Calculated properties

Task: estimate the ωB97M-V/C-PCM//B3LYP-D4 result for HCl-induced rupture of the Zn–O bond of Zn(OH)(H2O)2–OSn(OH)3 in aqueous medium (cluster representing an oxide of In, Ga, Zn or Sn, like IGZO or ITO) (3 additional explicit water molecules, 1 M preassociated etchant, incoming ligand binds to the metal first) (remark: this method missed its lab check; the change with temperature is unreliable; the metal has fewer neighbors than in many solids, so may react far more easily than its film; the metal may hold too few waters; ωB97M-V's barriers on metals are below measured ones; forms with a further bridge, which can be much lower, were left out).
Answer: log10 of the Eyring rate per bond in s⁻¹ (80 °C, 1 mol/L of preassociated etchant) 8.4

Task: estimate the HSE06-D3//r²SCAN+rVV10 result for Si(OEt)4 adsorbed on bare GaAs(110) (0.74 intact molecules per nm²) (remark: the same calculation in r2SCAN+rVV10 missed its lab check).
Answer: adsorption energy (negative if bound) -1.46 eV

Task: estimate the DD-PBE0 on HSE06 geometries result for the Hf-Cu pair (Hf_Si–Cu_i) in alpha-quartz SiO2 (charge +2, spin 1/2, about C1 symmetry, nucleus: O with 2 Si at 1.62 to 1.65 Å, 2.61 Å from the atom with the most spin).
Answer: isotropic ¹⁷O hyperfine coupling a -7.43 MHz, axial ¹⁷O hyperfine coupling b (A∥ = a + 2b) -1.78 MHz, quadrupole coupling eQVzz/h of ¹⁷O -5.01 MHz and net spin on the atom (in its Voronoi cell) 0.007 electrons

Q: What does PBEsol with spin–orbit coupling + Landauer transport give for W at the symmetric Σ9 (221)[1-10] tilt GB in Ir (fcc) (sitting substitutionally on Ir positions, solute excess counted as 4.51 solute atoms per nm²) (remark: the same calculation in r2SCAN missed its lab check on pure metals' clean boundaries; may not be converged)?
A: The specific resistance added to the clean boundary's is 0.252 fΩ m², the specific resistance is 0.924 fΩ m², the mean electron reflection probability is 63.4 % and the Landauer conductance per area is 0.6859 ×10¹⁵ S/m².

Q: What does r²SCAN ΔSCF on r²SCAN+rVV10 geometries give for a surface Ti atom (bonded to 5 N, and to Cl of the adsorbate; level with the adsorbate-free surface's top heavy atom; one of 3 alike) beside intact adsorbed GaCl3 on bare, unpassivated (100) TiN (at a coverage of 0.86/nm²) (remark: its lab check passed, but had no case like this; partly dissociated, with a bond stretched by over 18%; its calibration, in a metal, may not carry over; at best metastable, as a reacted form is lower)?
A: The core-level Ti 2p3/2 binding energy (from the Fermi level, calibrated to one measured line) is 455.02 eV.

Task: estimate the optB88-vdW//rev-vdW-DF2 result for Rh(CH2CHCH2)3 on CH2CHCH2-precovered Rh(111) (3.2 CH2CHCH2/nm²) (simulation cell of 1.57 nm² in the surface plane) (remark: the same calculation in rev-vdW-DF2 missed its lab check on clean surfaces; it may split as it lands; it binds differently on the clean surface).
Answer: change in adsorption energy from the clean surface (positive if weaker) 1.17 eV

Q: What does r²SCAN give for a C atom occupying an Al lattice site (C_Al) in Ga3AlP4 in P-43m, #215 (ordered alloy)?
A: The distance from the C atom to its nearest neighbour, P (charge +1) is 1.98 Å, the displacement of the C atom from the lattice site (charge +1) is 0.02 Å, the distance from the C atom to its nearest neighbour, P (charge 0) is 1.88 Å, the displacement of the C atom from the lattice site (charge 0) is 0.44 Å, the distance from the C atom to its nearest neighbour, P (charge -1) is 1.83 Å and the displacement of the C atom from the lattice site (charge -1) is 0.78 Å.

Q: What does BEEF-vdW on rev-vdW-DF2 geometries give for an ordered monolayer of the carboxylic acid C8H8O2 (R-COOH → RCOO* + ½ H2, R = benzyl) on clean Co(0001) (packing density 3.81 molecules/nm², 2 per supercell) (remark: not checked against measurements)?
A: The reaction energy per molecule (from the uncoated surface and the gas, negative if favourable) is -0.97 eV and the work function of the uncoated surface is 5.14 eV.

Q: What does r²SCAN give for an O atom (bonded to 3 Ga and 1 Zn at 1.83 to 2.24 Å) in amorphous indium gallium zinc oxide with an atomic ratio of In:Ga:Zn = 1:4:1 (defect-free, melt-quenched sample 8) (remark: such values missed their lab check; a learned potential made the glass)?
A: The quadrupole coupling C_Q of ¹⁷O is -2.86 MHz and the field-gradient asymmetry η is 0.84.

Task: estimate the DD-RSH-CAM result for La on Ga's site in ZnInGaO4 in R3m.
Answer: distance from the La atom to its nearest neighbour, O (charge +2) 2.22 Å and displacement of the La atom from the lattice site (charge +2) 0.33 Å

Q: What does LC-ωPBE-D3(BJ)/SMD//B3LYP-D4 give for the aqueous reaction H2O + In(OH)2(OInCl2(H2O))(H2O) → InCl2(OH)(H2O) + In(OH)3(H2O) (undissociated molecules at 1 mol/L in pure water, no explicit solvent) (remark: checked against only a few measurements)?
A: The Gibbs energy of reaction at 25 °C is 46.3 kJ/mol.

Task: estimate the TASK result for arsenic on the gallium site near the interface of Al2O3 on cation-terminated In0.5Ga0.5As(001) (In0.5Ga0.5As side, 3.1 Å from interface 1, i.e. the upper (001) face of In0.5Ga0.5As with cation termination meeting Al2O3) (remark: one site in one model; the same calculation in HSE06 missed its lab check).
Answer: transition level above valence band of In0.5Ga0.5As (+2/+1) 0.14 eV

Q: What does PBEsol on r²SCAN geometries give for Rh-for-Ta substitution in amorphous Ta39Al14N47 (site-averaged) (remark: not checked against measurements; a learned potential made the glass; only 1 site gave a value; sites were chosen for an easy hop of the host's atom)?
A: The binding energy to a neighbouring Ta vacancy (positive if they attract) is -0.44 eV and the activation energy of the vacancy hop relative to Ta's own (barrier difference less binding) is 0.46 eV.

Task: estimate the HSE06 ΔSCF on r²SCAN+rVV10 geometries result for a C atom (bonded to 3 H and N; one of 2 alike) of intact adsorbed HNMe2 on amorphous Si3N4 slab with 4.3 F/nm² and 4.3 NH/nm² on its surface (at a coverage of 0.86/nm²) (remark: its lab check passed, but had no case like this; one small patch, and a learned potential made the glass; the surface is metastable, as it has a lower form).
Answer: core-level C 1s binding energy (from the vacuum level of the adsorbate-free surface, calibrated to one measured line) 291.56 eV

Task: estimate the HISS result for an N vacancy decorated with 2 H atoms in the interfacial region of Al2O3 on GaN(0001) (1.5 Å from the Al2O3/Ga-face GaN(0001) interface (interface 1), on the GaN side) (remark: one site in one model; a metastable level in HSE06; the same calculation in HSE06 missed its lab check).
Answer: transition level above valence band of GaN (+2/+1) 1.47 eV, transition level above valence band of GaN (+1/0) 3.68 eV and transition level above valence band of GaN (0/-1) 3.22 eV

Q: What does ωB97M-V/SMD//B3LYP-D4 with 12 explicit outer waters and a learned potential's vibrations give for the aqueous conversion of [Ni(NH3)3(OH)(H2O)2]⁺ (octahedral, triplet) to [Ni(NH3)3(OH)]⁺ (square planar, singlet) (liquid water as the balancing species) (remark: not checked against measurements; unsure by about 10 kJ/mol)?
A: The standard Gibbs energy change at 25 °C is 56.0 kJ/mol.

Task: estimate the HSE06 on r²SCAN geometries result for an O atom (neighbours Ga at 1.85 Å (which has 4 O), Ga at 2.00 Å (6 O), Zn at 2.04 Å (4 O), Zn at 2.18 Å (3 O); 2.87 Å from the defect) at an O vacancy (charge 0; the missing O was bonded to 1 Ga and 2 Zn; nearest metals Zn at 1.4 Å, Ga at 1.7 Å, Zn at 1.9 Å, Ga at 3.1 Å and Ga at 3.4 Å) in amorphous gallium-zinc oxide (1:1 Ga:Zn) (remark: such values missed their lab check; a learned potential made the glass; the sign means little, as η is near 1).
Answer: quadrupole coupling C_Q of ¹⁷O 2.68 MHz and field-gradient asymmetry η 0.91

Q: What does RPBE//rev-vdW-DF2 give for the reaction Ti(CH3)2Cp2* → Ti(cyclo[CCHCHCHCH])(CH3)2(Cp)* + H* on Si-terminated C54-TiSi2(111) precovered with 7.7 CH3 per nm² (simulation cell of 1.82 nm² in the surface plane) (remark: the surface itself rearranges; the reactant is unbound in this method, so this means little)?
A: The activation barrier from the adsorbed reactant is 3.72 eV.

Q: What does harmonic transition-state theory on r²SCAN+rVV10//rev-vdW-DF2 give for CHCHCHC* → CCHCHC* + H* on the Mo/Si-terminated (110) surface of tetragonal MoSi2 (remark: the same calculation in rev-vdW-DF2 missed its lab check on barriers)?
A: The log10 of the forward rate constant in s⁻¹ (200 °C) is 5.9, the log10 of the forward rate constant in s⁻¹ (300 °C) is 7.2, the log10 of the forward rate constant in s⁻¹ (400 °C) is 8.1 and the log10 of the backward rate constant in s⁻¹ (300 °C, per site at unit coverages) is 5.6.

Task: estimate the r²SCAN+rVV10 result for perovskite BaTiO3 with 1 Ga substituting for Ti and 1 H interstitial per 8 formula units (minimum-energy configuration among those examined, symmetry P1, at zero applied stress) (remark: not checked against measurements).
Answer: mean bond length of Ba 2.832 Å, shortest bond of Ba 2.703 Å, effective coordination number of Ba 11.8, largest displacement of Ba from its ideal site 0.18 Å, mean bond length of Ti 1.952 Å and shortest bond of Ti 1.842 Å

Task: estimate the r²SCAN-D4/SMD//B3LYP-D4 result for the aqueous cleavage of the Si-O bond of Si(OH)3-OH by OH⁻ with N(CH3)4⁺ (microsolvated by 3 additional H2O, c(preassociated etchant) = 1 mol/L, associative path) (remark: this method missed its lab check).
Answer: Gibbs energy barrier at 25 °C (largest rise from the reactants or any minimum reached first) 51.1 kJ/mol and log10 of the Eyring rate per bond in s⁻¹ (25 °C, 1 mol/L of preassociated etchant) 3.8

Task: estimate the r²SCAN+rVV10//rev-vdW-DF2 result for the reaction Mo(CH2CHCH2)Cp(CO)2* + H* → MoCp(CO)2* + CH3CHCH2* on Mo(111) (remark: the same calculation in rev-vdW-DF2 missed its lab check; the saddle is only one stage's, and another may be higher; the barrier may be far too high, as the path may not begin at the reactant's lowest pose; DFT didn't follow the whole path).
Answer: activation barrier from the separately adsorbed reactants 1.38 eV

Q: What does HSE06 on r²SCAN geometries give for an O atom (bonded to 3 In at 2.08 to 2.18 Å) in amorphous indium gallium zinc oxide with an atomic ratio of In:Ga:Zn = 3:1:1 (defect-free, melt-quenched sample 7) (remark: such values missed their lab check; a learned potential made the glass)?
A: The quadrupole coupling C_Q of ¹⁷O is 4.86 MHz.

Task: estimate the rev-vdW-DF2 result for a 6-atom Mg cluster on single-layer hexagonal BN (most stable cluster geometry obtained, surface reaction not included) (remark: the same calculation in r2SCAN+rVV10 missed its lab check; a larger cell may hold a lower, longer shape).
Answer: binding energy per atom against isolated adatoms (positive if bound) 0.24 eV, energy to detach one atom as an isolated adatom 0.31 eV, energy per atom relative to the bulk metal 0.99 eV, binding energy per atom against free atoms (positive if bound) 0.39 eV, energy to split into adsorbed clusters of 4 and 2 atoms 0.49 eV and energy to split into adsorbed clusters of 3 and 3 atoms 0.78 eV